Al2NiRh (P4/mmm); RPBE; density of states within about 0.2 eV of the Fermi level: 0.439 states/eV per atom; mean Fermi velocity: 4.632 10⁵ m/s
anti-Ruddlesden-Popper Sr4Sb2O (I4/mmm); MACE-MPA-0 (machine-learned potential); lowest optical phonon at the zone centre (negative if imaginary): 63.96 cm⁻¹
In2BP2As (P3m1); MACE-MPA-0 (machine-learned potential); energy of formation: 0.15 eV/atom
Y2CdS4 (Fd-3m), at 1.5 GPa; HSE06@PBE; calculated band gap: 2.06 eV
cubic perovskite caesium cadmium fluoride, (111) plane strained biaxially by +3%; DFT-PBE (remark: without LO-TO splitting); top optical phonon: 307 cm-1
ZnHgSe2 (P3m1), (0001) plane strained biaxially by +0.5%; Stillinger-Weber (force field); volume: 25.4 Å³/atom
AlGa2N3 (P63mc); PET-OMat-S (machine-learned potential); energy relative to the P3m1 order with 17% unlike pairs: 0.512 meV/atom
Hf2ZrO6 (I4/mmm), at 4 GPa; HSE06@PBE; calculated band gap: 5.54 eV
InScN2 (P4/mmm); PBE0; calculated smallest direct gap: 2.441 eV
SnSi6C7 (R3m), -1% biaxial strain in the (0001) plane; DFT (LDA); calculated smallest direct gap: 2.276 eV
Cu2La (P6/mmm); DFT (LDA); density of states within about 0.2 eV of the Fermi level: 0.610 states/eV per atom; mean Fermi velocity: 5.436 10⁵ m/s
geikielite (magnesium titanium trioxide) (R-3), under an applied pressure of 5 GPa; PET-MAD-S 1.6 (machine-learned potential); lowest optical phonon at the zone centre (negative if imaginary): 236.7 cm⁻¹